First-principles data

| Formula | Symmetry | System | Method | Distance between Fe and its closest neighboring atom at the core [angstrom] | q_Löwdin(Fe) at the dislocation core [e] | m_Hirshfeld(Fe) at the dislocation core [μ_B] | Lowest-energy site to core center distance [angstrom] | Excess Voronoi volume of the lowest-energy site, evaluated in the undecorated dislocation core [%] |
|---|---|---|---|---|---|---|---|---|
| W | Im-3m | Fe on W's site at the 1/2⟨111⟩ 71° mixed dislocation, Burgers vector 1/2⟨111⟩, line along ⟨111⟩, glide plane (110), one defect per 8.2 Å of line | DFT (PBEsol) | 2.39 | 0.36 | 0.81 | 1.4 | -3.1 |